First-principles data

crystal & space group & system & method & result \\
\hline
SrS3 & Aea2 & (010) surface, 8.1 Å film & r2SCAN & EA 3.42 eV \\
(100)-oriented intermetallic ZrPd$_{2}$Cu surface & I4/mmm, No. 139 & film thickness 7.9 Å & WC & density of states N(E) averaged over approximately E$_{F}$ ± 0.2 eV 0.910 states/eV per atom \\
Hf6ZrN7 & C2/m & neutral H interstitial, 42-atom cell & TM & density of states N(E) averaged over approximately E$_{F}$ ± 0.4 eV 0.300 states/eV per atom \\
Nb4MoSi3 & C2/c & W substituting for Mo, 1 in 4 & HSE06 & density of states N(E) averaged over approximately E$_{F}$ ± 0.4 eV 0.459 states/eV per atom \\
intermetallic Mg$_{2}$CdSc$_{3}$Ta$_{3}$ & Fmm2, No. 42 & - & PBEsol & mass per unit volume 7.753 g/cc; avg. NN distance r$_{NN}$ 2.887 Å; lattice parameter along the a axis 4.081 Å; lattice parameter b 12.36 Å; lattice parameter c 14.25 Å; average bond length from Mg to its 12 closest atoms 3.117 Å \\
intermetallic Ti$_{3}$Pd$_{5}$ & P4/mmm, No. 123 & Ta$_{Ti}$ center (next to 9 Pd and 5 Ti), 1 out of 12 & PBEsol & density of states N(E) averaged over approximately E$_{F}$ ± 0.4 eV 0.781 states/eV per atom \\
intermetallic VIr$_{2}$Co & P4/mmm, No. 123 & Ir$_{V}$[0] center, 32 atoms/cell & HISS & density of states N(E) averaged over approximately E$_{F}$ ± 0.4 eV 0.457 states/eV per atom \\
Y$_{4}$Zr$_{2}$As$_{5}$P & Cm, No. 8 & - & PBEsol & cell volume per atom 21.9 Å³/atom \\